We ran r2SCAN+D4 on tetragonal Nb3Te2 in I4/mmm and found that its density is 7.78 g/cm³, its energy above competing phases is 2 meV/atom and its states at Fermi level is 0.51 per eV per atom.
When tetragonal Al2CTe in I-42d is calculated with HSE06, the calculated least direct gap is 1.37 eV, the calculated band gap with spin-orbit coupling is 1.24 eV, the density is 4.34 g/cm³ and the energy above competing phases is 99 meV/atom.
When the (130) surface plane of orthorhombic Na2SiP2 in Ibam is calculated with r2SCAN, the surface energy is 0.43 J/m2.
When the (110) surface of YAl in Pm-3m is calculated with r2SCAN, the work function is 3.38 eV.
We ran r2SCAN+rVV10 on tetragonal AgCd2GaS4 in I-42m and found that its density is 4.77 g/cm³, its energy above competing phases is 1 meV/atom and its cohesive energy is 3.35 eV/atom. When AgCd2GaS4 (orthorhombic) is measured, the density is 4.7557 g/cm³ (X-ray density from lattice parameters).
When Na2Ca3Cl8 in R-3m is calculated with r2SCAN, the density is 2.03 g/cm³, the energy above competing phases is 18 meV/atom and the cohesive energy is 3.97 eV/atom.
When Va_Ti^{×} in cubic TiV2O4 in Fd-3m (Ti-rich) is calculated with r2SCAN+U, the formation energy is 4.67 eV.
We ran r2SCAN on the (110) surface plane of cubic RuIr7 in Fm-3m and found that its surface energy is 3.13 J/m2.